Simulation summary

Q: What does PBEsol give for In₂Ti₂O₇ [C2/m] (-3% biaxial strain in the (001) plane) (remark: without LO-TO splitting)?
A: The ω_max(Γ) is 903 cm⁻¹.

Task: estimate the PBEsol result for CaPtNiSi₂ [I4̄m2] (remark: without LO-TO splitting).
Answer: ω_max(Γ) 404 cm⁻¹